r²SCAN on HSE06 geometries gives a sodium–platinum defect pair (Na_i–Pt_Si) in silicon (charge 0, spin 1/2, about C1 symmetry, nucleus: Si with 4 Si at 2.35 to 2.36 Å, 5.93 Å from the atom with the most spin) (remark: the ground state is unsure; the isotropic part lacks core polarization) an A_iso(²⁹Si) of -25.2 MHz and a ²⁹Si dipolar hyperfine coupling T (A∥ = a_iso + 2T) of -3.86 MHz. harmonic transition-state theory on rev-vdW-DF2 gives the reaction Rh(hfac)(CO)2* → Rh(CO)2* + hfac* on Rh(111) precovered with 23.5 B per nm² (1.57 nm² cell, hfac: hexafluoroacetylacetonate) (remark: this method missed its lab check on clean surfaces' barriers; the layer has a lower arrangement that the search missed; the saddle has no imaginary mode on a rigid slab; the surface itself rearranges; the search may have missed a lower arrangement of the layer; DFT didn't follow the whole path; an earlier saddle may be higher; may be too fast, as any rise to the separated fragments isn't counted) a log10 of the probability of reaction per surface impingement from the gas at 300 °C of 0.0. ωB97M-V/SMD//B3LYP-D4 gives the aqueous cleavage of the B-N bond of B(NH2)2-NHB(NH2)2 (a cluster model of boron nitride) by OH⁻ (3 further explicit waters, etchant at 1 mol/L, associative path) (remark: this method missed its lab check) an electronic part (gas phase) of the Gibbs activation barrier at 25 °C of 28.7 kJ mol⁻¹, a solvation part of ΔG_act (continuum model, T = 25 °C) of -8.7 kJ mol⁻¹, a zero-point energy contribution to the Gibbs free energy of activation at 25 °C of 17.1 kJ mol⁻¹, a thermal enthalpy correction to ΔG‡ (excluding ZPE) at 25 °C of -6.0 kJ mol⁻¹ and an entropic contribution (−TΔS‡) to the Gibbs free energy of activation at 25 °C of 66.0 kJ mol⁻¹. HSE06 predicts that a hafnium–calcium defect pair (Hf_Al–Ca_Al) in sapphire (alumina) (charge -1, spin 1/2, about C3 symmetry, nucleus: Al with 6 O at 1.84 to 2.01 Å, 3.52 Å from the atom with the most spin, mean of 3 alike) has a quadrupole coupling constant CQ(²⁷Al) of -4.34 MHz, an EFG asymmetry (Vxx − Vyy)/Vzz of 0.67, a N↑ − N↓ in the atom's Voronoi cell of 0.001 electrons and a PAW-sphere p spin population of the atom of 0.001 electrons.